With harmonic transition-state theory on RPBE//rev-vdW-DF2, we obtain for the reaction CH3CH2OH* → CH3CHOH* + H* on Mo(110) precovered with 5.3 I per nm² (1.12 nm² cell) (remark: the layer rearranges into a higher form than its reference, and a lower one may exist; the barrier may be too high, as the path starts above the reactants' lowest state; the reactant is unbound in this method, so this means little) a log10 of the forward rate constant in s⁻¹ (200 °C) of -0.7, a log10 of the forward rate constant in s⁻¹ (300 °C) of 1.5 and a log10 of the forward rate constant in s⁻¹ (400 °C) of 3.1. Calculations on *Zn(C2H5)2 → *Zn(C2H5) + *C2H5 on Ir(111) (C2H5 precoverage 4.8 nm⁻²) (1.03 nm² cell) with harmonic transition-state theory on RPBE//rev-vdW-DF2 (remark: it may split as it lands; may be too fast, as any rise to the separated fragments isn't counted; the reactant is unbound in this method, so this means little) yield a log10 of the forward rate constant in s⁻¹ (200 °C) of 10.7, a log10 of the forward rate constant in s⁻¹ (300 °C) of 10.9 and a log10 of the forward rate constant in s⁻¹ (400 °C) of 11.2. Calculations on the reaction Ru(cyclo[CCHCHCHCH])* → Ru* + cyclo[CCHCHCHCH]* on Ru(10-11) with harmonic transition-state theory on rev-vdW-DF2 (remark: this method missed its lab check on barriers; an adsorbate's ring lies on the surface, and has nearly left its metal) yield a log10 of the forward rate constant in s⁻¹ (200 °C) of 6.5, a log10 of the forward rate constant in s⁻¹ (300 °C) of 7.7 and a log10 of the forward rate constant in s⁻¹ (400 °C) of 8.6. With harmonic transition-state theory on rev-vdW-DF2, we obtain for CH3CH(CH3)OH* → CH3CH(CH2)OH* + H* on Rh(111) precovered with 3.0 CH2CHCH2/nm² (1.01 nm² cell) (remark: this method missed its lab check on clean surfaces' barriers; may be too fast, as any rise to the separated fragments isn't counted) a log10 of the forward rate constant in s⁻¹ (200 °C) of 4.6, a log10 of the forward rate constant in s⁻¹ (300 °C) of 5.9 and a log10 of the forward rate constant in s⁻¹ (400 °C) of 6.9.